When the third transition state for Si–Ge bond cleavage in SiF₃-GeH₃ (SiGe cluster model) by HF in water (3 further explicit waters, etchant at 1 mol/L, associative path; at this point: Si-O forms and 2 H transfers) is calculated with ωB97M-V/SMD//B3LYP-D4, the q_IAO(central Si) is 2.21 e and the IAO atomic charge on the departing Ge atom is -0.34 e. We ran ωB97M-V/SMD//B3LYP-D4 on the second intermediate in the aqueous cleavage of the Si-Ge bond of SiH(OH)2-GeH3 (a cluster model of SiGe) by OH⁻ (3 further explicit waters, etchant at 1 mol/L, associative path; at this point: with the bond broken and a new group on the center) and found that its q_IAO(central Si) is 1.67 e and its IAO atomic charge on the departing Ge atom is -0.38 e. When the second intermediate in the aqueous cleavage of the Si-Ge bond of Si(GeH3)(OH)2-GeH3 (a cluster model of SiGe) by HF with acetic acid (3 further explicit waters, etchant at 1 mol/L, its parts already together, associative path; at this point: with the bond broken and a new group on the center) is calculated with ωB97M-V/SMD//B3LYP-D4, the q_IAO(central Si) is 1.61 e, the IAO atomic charge on the departing Ge atom is -0.32 e and the Wiberg bond index of the newly formed Si–F bond is 0.61. We ran ωB97M-V/SMD//B3LYP-D4 on the third transition state in the aqueous cleavage of the Si-Ge bond of SiH2(GeH3)-GeH3 (a cluster model of SiGe) by water (helped by ethylenediamine) (3 further explicit waters, etchant at 1 mol/L, associative path; at this point: H transfer) and found that its q_IAO(central Si) is 0.87 e and its IAO atomic charge on the departing Ge atom is -0.10 e. We ran ωB97M-V/SMD//B3LYP-D4 on the second intermediate in the aqueous cleavage of the Si-Ge bond of Si(GeH3)3-GeH3 (a cluster model of SiGe) by OH⁻ (3 further explicit waters, etchant at 1 mol/L, associative path; at this point: with the bond broken and a new group on the center) and found that its q_IAO(central Si) is 0.59 e, its IAO atomic charge on the departing Ge atom is -0.38 e and its Wiberg bond index of the newly formed Si–O bond is 0.73. We ran ωB97M-V/SMD//B3LYP-D4 on the third transition state in the aqueous cleavage of the Si-Si bond of SiH2(SiH3)-SiH3 (a cluster model of silicon) by water (helped by NH3) (3 further explicit waters, etchant at 1 mol/L, associative path; at this point: H transfer) and found that its q_IAO(central Si) is 0.83 e and its IAO atomic charge on the departing Si atom is -0.08 e. We ran ωB97M-V/SMD//B3LYP-D4 on the second intermediate in the aqueous cleavage of the Si-Si bond of SiH2(SiH3)-SiH3 (a cluster model of silicon) by OH⁻ (3 further explicit waters, etchant at 1 mol/L, associative path; at this point: with the bond broken and a new group on the center) and found that its q_IAO(central Si) is 0.84 e, its IAO atomic charge on the departing Si atom is -0.21 e and its Wiberg bond index of the newly formed Si–O bond is 0.75. When the second intermediate in the aqueous cleavage of the Si-Si bond of SiH2(OH)-SiH2SiH3 (a cluster model of silicon) by HF2⁻ (3 further explicit waters, etchant at 1 mol/L, associative path; at this point: with the bond broken and a new group on the center) is calculated with ωB97M-V/SMD//B3LYP-D4, the q_IAO(central Si) is 1.44 e, the IAO atomic charge on the departing Si atom is -0.35 e and the Wiberg bond index of the newly formed Si–F bond is 0.60. When the second intermediate in the aqueous cleavage of the Si-Si bond of Si(OH)3-SiH3 (a cluster model of silicon) by F⁻ (4 further explicit waters, etchant at 1 mol/L, associative path; at this point: with the bond broken and a new group on the center) is calculated with ωB97M-V/SMD//B3LYP-D4, the q_IAO(central Si) is 1.99 e, the IAO atomic charge on the departing Si atom is -0.27 e and the Wiberg bond index of the newly formed Si–F bond is 0.61. When the second intermediate in the aqueous cleavage of the Si-C bond of Si(CH2SiH3)(OH)2-CH2SiH3 (a cluster model of SiC or SiCO) by HF (3 further explicit waters, etchant at 1 mol/L, dissociative path; at this point: with the bond broken and nothing in its place) is calculated with ωB97M-V/SMD//B3LYP-D4, the q_IAO(central Si) is 1.73 e and the IAO atomic charge on the departing C atom is -0.89 e. We ran ωB97M-V/SMD//B3LYP-D4 on the third intermediate in the aqueous cleavage of the Si-Ge bond of SiF3-GeH3 (a cluster model of SiGe) by HF2⁻ (3 further explicit waters, etchant at 1 mol/L, associative path; at this point: with the bond broken and a new group on the center) and found that its q_IAO(central Si) is 2.10 e and its IAO atomic charge on the departing Ge atom is -0.31 e. When the intermediate in the aqueous cleavage of the Si-Ge bond of Si(GeH3)(OH)2-GeH3 (a cluster model of SiGe) by water (helped by HF) (3 further explicit waters, etchant at 1 mol/L, direct path with no adduct; at this point: with the bond broken and a new group on the center) is calculated with ωB97M-V/SMD//B3LYP-D4, the q_IAO(central Si) is 1.56 e and the IAO atomic charge on the departing Ge atom is -0.35 e. We ran ωB97M-V/SMD//B3LYP-D4 on the third transition state in the aqueous cleavage of the Si-Si bond of Si(SiH3)2(OH)-SiH3 (a cluster model of silicon) by water (6 further explicit waters, in pure water, associative path; at this point: H transfer) and found that its q_IAO(central Si) is 1.05 e and its IAO atomic charge on the departing Si atom is -0.04 e. We ran ωB97M-V/SMD//B3LYP-D4 on the intermediate in the aqueous cleavage of the Si-Si bond of Si(BH3⁻)(SiH3)(OH)-SiH3 (a cluster model of silicon with boron) by water (3 further explicit waters, in pure water, direct path with no adduct; at this point: with the bond broken and a new group on the center) and found that its q_IAO(central Si) is 1.12 e and its IAO atomic charge on the departing Si atom is -0.26 e. We ran ωB97M-V/SMD//B3LYP-D4 on the third transition state in the aqueous cleavage of the Si-Ge bond of Si(OSiH3)(GeH3)2-GeH3 (a cluster model of SiGe under its native oxide) by HF2⁻ (3 further explicit waters, etchant at 1 mol/L, associative path; at this point: Si-F forms and H transfer) and found that its q_IAO(central Si) is 1.20 e, its IAO atomic charge on the departing Ge atom is -0.37 e and its Si-F WBO (bond being formed) is 0.14. When the third transition state in the aqueous cleavage of the Si-Ge bond of SiH2(OH)-Ge(GeH3)3 (a cluster model of SiGe) by HF (3 further explicit waters, etchant at 1 mol/L, associative path; at this point: H transfer) is calculated with ωB97M-V/SMD//B3LYP-D4, the q_IAO(central Si) is 1.45 e and the IAO atomic charge on the departing Ge atom is -0.32 e.